Computed values

SiS2 in No. 33; DFT-r2SCAN; shear modulus: 24 GPa; elastic modulus (E): 56 GPa
TiPoTe in No. 156; r2SCAN+rVV10; cell volume per atom: 28.7 Å³ per atom
MnFe3Co4 intermetallic in No. 229; DFT-r2SCAN; maximum magnetic moment on an individual atom: 3.30 μB; magnetisation μ_0M: 2.39 T; absolute value of the spin polarization at E_F: 64 %; energy by which FM order is favored over the best competing order: 198 meV per magnetic atom
Pd2MoO4 in P2/c; DFT-r2SCAN; net magnetic moment μ: 0.00 Bohr magnetons per atom
Zn2BeSe2Br2 in P-4m2; DFT-HSE06; calculated energy band gap: 3.88 eV
monoclinic As2Se3 in P21/c, carriers: electrons; HSE06 with spin-orbit coupling where it matters, over all directions; electron effective mass: 0.83 m₀ [observed: As2Se3 (phase not stated): electron mass = 0.36 m_e]
Co2Ni5Pd in P4/mmm; phonons alone in PBEsol, with the spins held in order, at 300 K; intrinsic (phonon-limited) resistivity ρ at 300 K: 2.31 μΩ·cm; electron MFP for e-ph scattering ℓ_e-ph(300 K): 63.4 nm
aluminum antimonide (AlSb) in No. 8; r2SCAN+rVV10; shear modulus: 28 GPa; elastic modulus (E): 70 GPa [observed: AlSb (F-43m): shear modulus = 32.5 GPa (isotropic average), Young's modulus = 83 GPa (polycrystal, 298 K)]
magnesium nickel oxide (MgNiO2) in No. 123, temperature: 300, grain: 20; r2SCAN+U (remark: without scattering by spins); lattice thermal conductivity along the most conductive direction at 300 K (BTE, r2SCAN+U): 46.89 W m⁻¹ K⁻¹; orientation-averaged κ_ph at 300 K with all elements monoisotopic (Boltzmann transport, r2SCAN with a Hubbard U correction): 48.12 W m⁻¹ K⁻¹; κ_ph,a (300 K, r2SCAN+U BTE): 46.89 W m⁻¹ K⁻¹; b-axis κ_L at 300 K from the phonon BTE with r2SCAN+U: 46.89 W m⁻¹ K⁻¹; c-axis lattice thermal conductivity at 300 K from the Boltzmann transport equation with r2SCAN+U: 42.72 W m⁻¹ K⁻¹
neodymium zinc silicide (NdZn2Si2) in No. 139; r2SCAN with the coupling to phonons; γ (r2SCAN): 5.36 mJ/(mol K²)
orthorhombic ZnSnN2 in No. 33, temperature: 300, mass of: N, mass: 24.0; Boltzmann equation in r2SCAN, with N's mass set to 24; orientation-averaged phonon thermal conductivity at 300 K from the Boltzmann transport equation using r²SCAN and a modified mass for one element: 38.60 W m⁻¹ K⁻¹; phonon thermal conductivity κ_ph in the highest-κ direction at 300 K, from the Boltzmann equation with r2SCAN and a modified mass for one element: 39.22 W m⁻¹ K⁻¹; lattice thermal conductivity along the least conductive direction at 300 K (BTE, r2SCAN, one element's atomic mass modified): 38.22 W m⁻¹ K⁻¹; κ_L,max/κ_L,min at 300 K (r²SCAN, BTE, mass of one element modified): 1.03; direction-averaged κ_L at 300 K without isotope scattering (r2SCAN phonon BTE, modified atomic mass for one element): 40.87 W m⁻¹ K⁻¹; mean relative phonon linewidth at 300 K (BTE, r2SCAN, one element's mass changed): 0.83 %
Li3Y13O10N6 in No. 123; DFT-r2SCAN; bulk modulus: 155 GPa